Simulation summary

Task: estimate the RPBE-D3//r2SCAN+rVV10 result for ClF3 precursor or reactant on an unpassivated monoclinic HfO2(-111) surface (coverage 0.76 per nm², reacted: split into FCl (on O) and 2 × F (on Hf), 2 Cl-F bonds opened) (remark: not checked against measurements; other products may be lower).
Answer: reactive adsorption energy from the gas (negative if exothermic) -3.14 eV

Q: What does ωB97X-D3(BJ) give for gaseous BeCl2⁻ (doublet, anion of: beryllium dichloride)?
A: The harmonic vibrational frequency of mode 1 of 3 (ascending order) is 192 1/cm, the harmonic vibrational frequency of mode 2 of 3 (ascending order) is 503 1/cm and the harmonic vibrational frequency of mode 3 of 3 (ascending order) is 709 1/cm.

Q: What does HSE06 give for the point defect Vac_Si in sinoite (N2OSi2) (total magnetic moment 1 μB for q = -1 and 0 μB for q = -2, metastable configuration at q = -2) (remark: one charge is never the lowest (negative U); such values missed their lab check)?
A: The emission FWHM at 0 K for electron capture in charge state -1 is 0.72 eV.

Q: What does r2SCAN give for N on Si's site next to interstitial N in diamond cubic Si (Fd-3m) (charge 0, C2 symmetry, local vibrational mode: the 2nd highest of 4, shared by the defect's N and N)?
A: The ω_harm is 781 1/cm, the vibrational wavenumber in the harmonic approximation using a cell with 64 sites and a single k point is 774 1/cm, the harmonic frequency with ¹⁵N substituted for ¹⁴N at both N atoms of the defect is 761 1/cm and the wavenumber ν̃ in the harmonic approximation (Si-30 replacing one Si-28 atom 1.77 Å away from the defect's N) is 778 1/cm.

Q: What does HSE06 give for the B_Si-Ga_Si complex in α-quartz O2Si (P3_221) (charge -1, spin 1/2, about C1 symmetry, nucleus: O with 1 B at 1.44 Å and 1 Si at 1.60 Å, 2.3 Å from the atom with the most spin)?
A: The isotropic hyperfine parameter a for ¹⁷O is -17.3 MHz, the ¹⁷O axial hyperfine parameter b with A∥ = a + 2b is -12.6 MHz, the ¹⁷O NQCC is -5.85 MHz, the η_EFG is 0.17, the integrated spin magnetization in the atom's Voronoi volume is 0.068 electrons and the s-projected spin magnetization within the atom's PAW sphere is 0.003 electrons.

Task: estimate the r2SCAN+rVV10 result for TMCS adsorbed on a bare MgO(100) surface (coverage 0.71 per nm², reacted: split into SiC3H9 (on O) and Cl (on Mg), 1 Si-Cl bond opened) (remark: not checked against measurements; other products may be lower).
Answer: reactive adsorption energy from the gas (negative if exothermic) -0.95 eV

Task: estimate the PBEsol result for O in an interstitial site at the commensurate CoAl(110)/3C-SiC(111) interface with Si termination on the SiC side (area per solute 0.90 nm², supercell with 8:11 surface cells, rotation angle 12.4°, in-plane strains in SiC of 3.1% and -3.3%) (remark: the same calculation in r2SCAN missed its lab check; an idealized interface, with no sites tried inside the SiC; the host has moments that may be an artifact; the interface was relaxed in a higher electronic state).
Answer: free-surface minus interface segregation energy per solute atom (Rice-Wang, negative = embrittling), with the solute on the CoAl fracture surface 0.38 eV

Q: What does LAK on r2SCAN geometries give for an O atom (bonded to 1 In and 2 Ga at 1.82 to 2.07 Å) in amorphous oxide of In and Ga in the atomic ratio 1:5 (quenched structure 1, no defects) (remark: such values missed their lab check; a learned potential made the glass)?
A: The ¹⁷O quadrupolar coupling constant C_Q is 4.65 MHz.

Task: estimate the r2SCAN+rVV10 result for a vacuum-separated ZrO2 (011) slab containing 8 cation planes and constructed from the non-centrosymmetric orthorhombic structure (space group Pca2_1) (polar axis c, with 1 × (O²⁻ added on the positive face and O²⁻ taken off on the negative face) per 38 Å² cell) (remark: not checked against measurements; it may have no barrier to the lower form; only metastable).
Answer: cation layer 7 effective coordination number (layers numbered from the +P face) 6.2 and cation layer 8 effective coordination number (layers numbered from the +P face) 4.8

Task: estimate the optB88-vdW//rev-vdW-DF2 result for the reaction MoF5(g) + 5/8 Si2H6(g) → Mo(s) + 5/4 SiF4(g) + 15/8 H2(g) (remark: this method missed its lab check, putting depositions too far uphill).
Answer: ΔE_elec of reaction -5.75 eV, Gibbs reaction energy at 200 °C, all gases at 1 bar each -6.24 eV, Gibbs reaction energy at 300 °C, all gases at 1 bar each -6.34 eV and Gibbs reaction energy at 400 °C, all gases at 1 bar each -6.43 eV

Task: estimate the PBE0-D3(BJ) result for the gas-phase reaction PMe2(NEt2) → PMe2 + NEt2.
Answer: r(P-N), leaving ligand, reactant geometry 1.694 Å, total Wiberg-Mayer bond order to the leaving ligand 0.94, relaxed bond stiffness (inverse compliance) of the bond being cleaved 391 N/m, Σq_Bader over the atoms of the leaving ligand, reactant state -0.70 e and D_e to unrelaxed fragments 304 kJ mol⁻¹

Task: estimate the LAK + Boltzmann transport with a constant relaxation time result for cubic BiPtTe (P2_13) (r2SCAN-optimized geometry) (remark: the same calculation in r2SCAN missed its lab check on Hall coefficients for a constant mean free path; without dispersion, so weakly bound layers or chains may lie too far apart; the mean Hall coefficient's sign depends on the scattering that is assumed).
Answer: ordinary low-field Hall coefficient R_H at 295 K (negative for electrons) -2.71 ×10⁻¹⁰ m³/C

Q: What does transition-state theory on optB88-vdW//r2SCAN+rVV10 give for the reaction [C2H3O2]* + Hf(OtBu)4 → OtBu* + [C2H3O2]Hf(OtBu)3* (Hf(OtBu)4 = tetrakis(tert-butoxo)hafnium) at a full inhibitor layer of acetic acid (bound by AcOH → C2H3O2* + ½ H2; 7.6 per nm²), less one molecule per cell, on bare Ru(0001) slab (10 Pa gas pressure, 1.57 nm² cell) (remark: not checked against measurements; from a constrained structure, not a true saddle; its electronic state is in doubt; with estimated vibrations)?
A: The decadic logarithm of the rate coefficient in s⁻¹ for reaction out of the adsorbed state at 250 °C is -32.8.

Task: estimate the r2SCAN + a Boltzmann size-effect model result for Ni3Sb (Pmmn) (averaged over orientations, single crystal with fully diffuse surfaces, with the a axis shorter than b) (remark: not checked against measurements; its bulk resistivity comes from a calculation that missed its lab check).
Answer: electrical resistivity as a 5 nm thin film at 295 K 20.7 μΩ-cm, electrical resistivity as a 10 nm thin film at 295 K 16.3 μΩ-cm, electrical resistivity as a 20 nm thin film at 295 K 13.9 μΩ-cm and electrical resistivity as a 50 nm thin film at 295 K 12.6 μΩ-cm

Task: estimate the RPBE//rev-vdW-DF2 result for AlCl adsorbed on the Ir (111) facet (remark: the same calculation in rev-vdW-DF2 missed its lab check).
Answer: adsorption energy (negative values indicate binding) -3.11 eV and formation energy E_f with respect to solid aluminum and gaseous HCl and H2 -2.77 eV

Q: What does HSE06-D3(BJ)//r2SCAN+rVV10 give for the etch reaction NiF2(s) + HCl(g) → NiFCl(g) + HF(g) of NiF2 (bulk) (P42/mnm) (remark: only r2SCAN+rVV10 has a lab check's verdict)?
A: The ΔE_overall per atom removed is 2.65 eV.